Formula & Symmetry & Functional & Calculated band gap [eV] \\
\hline
ordered Mg$_{0.5}$Cd$_{0.5}$S & P3m1 & HSE06@PBE & 3.1 \\